formula	case	theory	remark	result
Si-terminated fluorite CoSi2(111) / 4 atomic planes of bcc Mo(110) / Si-terminated fluorite CoSi2(111) junction	listed from the bottom up, matched at 8:15:8 surface cells, strained by up to 3%, each crystal's close-packed rows turned from the last one's by 5° then 5°, the two leads aligned	r2SCAN + Landauer transport	this method missed its lab check on sharp joins of pure metals; an idealized interface	resistance-area product 2.65 fΩ m²; ⟨R⟩, average electron reflection probability 68.4 %; Landauer conductance per unit cross-sectional area 0.2576 ×10¹⁵ S/m²
the bcc Mo(110) / 4 atomic planes of rock-salt HfN(001) / bcc Mo(110) junction	listed from the bottom up, matched at 7:5:7 surface cells, strained by up to 1.7%, each crystal's close-packed rows turned from the last one's by 9° then 9°	LAK + Landauer transport	the same calculation in r2SCAN missed its lab check on sharp joins of pure metals; an idealized interface	resistance-area product 3.47 fΩ m²; ⟨R⟩, average electron reflection probability 79.2 %; Landauer conductance per unit cross-sectional area 0.2282 ×10¹⁵ S/m²
the Σ29 (423)[11-2] symmetric tilt grain boundary in rock-salt TiN	-	LAK + Landauer transport	the same calculation in r2SCAN missed its lab check on pure metals' clean boundaries	resistance-area product 1.16 fΩ m²; ⟨R⟩, average electron reflection probability 60.1 %; Landauer conductance per unit cross-sectional area 0.5193 ×10¹⁵ S/m²
the (221)[1-10] symmetric tilt grain boundary in C11b WSi2	-	PBEsol + Landauer transport	the same calculation in r2SCAN missed its lab check on pure metals' clean boundaries; sensitive to the cell, as the crystal has few channels	resistance-area product 17.3 fΩ m²; ⟨R⟩, average electron reflection probability 71.0 %; Landauer conductance per unit cross-sectional area 0.04111 ×10¹⁵ S/m²
L12 Al$_{3}$Sc(111)/L12 Al$_{3}$Sc(111) interface with 8.1 × 10¹⁴ Si atoms/cm²	listed from the bottom up, close-packed rows parallel, the two leads twinned	PBEsol + Landauer transport	the same calculation in r2SCAN missed its lab check on sharp joins of pure metals; an idealized interface	resistance-area product 0.987 fΩ m²; ⟨R⟩, average electron reflection probability 34.8 %; Landauer conductance per unit cross-sectional area 0.3528 ×10¹⁵ S/m²
Σ3 (111)[1-10] symmetric tilt grain boundary in rock-salt TaC	-	PBEsol + Landauer transport	the same calculation in r2SCAN missed its lab check on pure metals' clean boundaries	resistance-area product 0.783 fΩ m²; ⟨R⟩, average electron reflection probability 47.1 %; Landauer conductance per unit cross-sectional area 0.6018 ×10¹⁵ S/m²
hcp Ru(0001) / 7.1 N atoms per nm² / fcc Rh(111) junction	listed from the bottom up, strained by up to 0.3%, close-packed rows parallel	PBEsol + Landauer transport	the same calculation in r2SCAN missed its lab check on sharp joins of pure metals; an idealized interface	resistance-area product 0.825 fΩ m²; ⟨R⟩ for electrons impinging from the bottom Ru lead 56.5 %; average electron reflection coefficient, incident from the top Rh 65.8 %; Landauer conductance per unit cross-sectional area 0.7416 ×10¹⁵ S/m²
the fcc Ir(001) / 15.2 O atoms per nm² / fcc Ir(001) junction	listed from the bottom up, close-packed rows parallel	r2SCAN + Landauer transport	this method missed its lab check on sharp joins of pure metals; an idealized interface; a lower structure may exist	resistance-area product 0.953 fΩ m²; ⟨R⟩, average electron reflection probability 65.8 %; Landauer conductance per unit cross-sectional area 0.6902 ×10¹⁵ S/m²
(1 2 1) APB with antiphase vector 1/2[1 -1 1] in NiAl (CsCl prototype)	-	PBEsol + Landauer transport	the same calculation in r2SCAN missed its lab check on pure metals' clean boundaries	resistance-area product 0.186 fΩ m²; ⟨R⟩, average electron reflection probability 16.3 %; Landauer conductance per unit cross-sectional area 0.8788 ×10¹⁵ S/m²
bcc Mo(001) / bcc W(001) junction	listed from the bottom up, strained by up to 0.3%, close-packed rows parallel	PBEsol + Landauer transport	the same calculation in r2SCAN missed its lab check; an idealized interface	resistance-area product 0.221 fΩ m²; ⟨R⟩ for electrons impinging from the bottom Mo lead 30.8 %; average electron reflection coefficient, incident from the top W 8.13 %; Landauer conductance per unit cross-sectional area 0.8813 ×10¹⁵ S/m²
Σ3 (112)[1-10] symmetric tilt grain boundary (coherent twin) in bcc Ta	-	PBEsol + spin-orbit coupling + Landauer transport	the same calculation in r2SCAN missed its lab check	resistance-area product 0.356 fΩ m²; ⟨R⟩, average electron reflection probability 38.6 %; Landauer conductance per unit cross-sectional area 1.085 ×10¹⁵ S/m²
the Σ5 (210)[001] symmetric tilt grain boundary in fcc Cu	-	LAK + Landauer transport	the same calculation in r2SCAN missed its lab check	resistance-area product 0.146 fΩ m²; ⟨R⟩, average electron reflection probability 14.4 %; Landauer conductance per unit cross-sectional area 0.9878 ×10¹⁵ S/m²